crystal; space group; functional; low-frequency dielectric constant
rhombohedral La2BiAlO6; R-3; DFT-PBE; 37